Simulation summary

When Rb5GaCl6 (C2/m, no. 12) is calculated with r2SCAN with spin–orbit coupling, the spin-orbit-induced spin splitting in the valence band is 0.00 meV, the spin-splitting coefficient αVB is 0.00 eV Å, the spin splitting of the conduction band is 0.00 meV and the linear spin-splitting coefficient of the conduction band is 0.00 eV Å.